{"compound": "ZrNb5C6", "space_group": "C2/m", "method": "DFT (r2SCAN)", "elastic shear modulus [GPa]": 206, "E [GPa]": 502}
{"compound": "scheelite holmium chromate", "method": "r2SCAN+U", "elastic shear modulus [GPa]": 65, "E [GPa]": 173}
{"compound": "Re2Si", "space_group": "C2/m", "method": "DFT (r2SCAN)", "elastic shear modulus [GPa]": 173, "E [GPa]": 439}
{"compound": "Sb2S", "space_group": "P-3m1", "method": "r2SCAN+D4", "elastic shear modulus [GPa]": 20, "E [GPa]": 50}
{"compound": "ThTe2 (thorium ditelluride)", "space_group": "P-3m1", "method": "r2SCAN+rVV10", "elastic shear modulus [GPa]": 12, "E [GPa]": 30}
{"compound": "Sc2Sn", "space_group": "P63/mmc", "method": "DFT (r2SCAN)", "elastic shear modulus [GPa]": 42, "E [GPa]": 106}
{"compound": "PtS-type platinum monoxide", "method": "DFT (r2SCAN)", "elastic shear modulus [GPa]": 45.3, "E [GPa]": 127}
{"compound": "LuCu3O4", "space_group": "Pm-3n", "method": "r2SCAN+U", "elastic shear modulus [GPa]": 51.1, "E [GPa]": 140}
{"compound": "Y2O2(CN2)", "space_group": "Immm", "method": "DFT (r2SCAN)", "elastic shear modulus [GPa]": 23, "E [GPa]": 63}
{"compound": "BeGe5Sb2", "space_group": "P-4m2", "method": "DFT (r2SCAN)", "elastic shear modulus [GPa]": 48, "E [GPa]": 115}
{"compound": "Sc4FeSi", "space_group": "I422", "method": "DFT (r2SCAN)", "elastic shear modulus [GPa]": 39, "E [GPa]": 100}
{"compound": "BaMgCo4P4", "space_group": "P4/mmm", "method": "r2SCAN+rVV10", "elastic shear modulus [GPa]": 64, "E [GPa]": 161}
{"compound": "FeAlO3", "space_group": "R3c", "method": "DFT (r2SCAN)", "elastic shear modulus [GPa]": 119, "E [GPa]": 305}
{"compound": "Ti2FeRh2Sn2", "space_group": "P-4m2", "method": "DFT (r2SCAN)", "elastic shear modulus [GPa]": 59, "E [GPa]": 156}
{"compound": "LiCoAs", "space_group": "P4/nmm", "method": "DFT (r2SCAN)", "elastic shear modulus [GPa]": 39, "E [GPa]": 96}
{"compound": "YNi2", "space_group": "Cmcm", "method": "DFT (r2SCAN)", "elastic shear modulus [GPa]": 33, "E [GPa]": 91}